Simulation summary

crystal; symmetry; case; method; remark; energy relative to the Immm order [meV/atom]
NaIn2Br3; Immm, No. 71; ordered variant in Imm2; SCAN; doubtful: it includes the strain energy of another functional's geometry; -0.001
HfSn2SiO8; Pmmm, No. 47; -; CAM-B3LYP; doubtful: it includes the strain energy of another functional's geometry; 63.16
MgZnLa2In2; Cmme, No. 67; -; DFT-LDA; doubtful: it includes the strain energy of another functional's geometry; 14.84
Hf2SnGeO8; Pmmm, No. 47; -; r2SCAN0; doubtful: it includes the strain energy of another functional's geometry; 10.49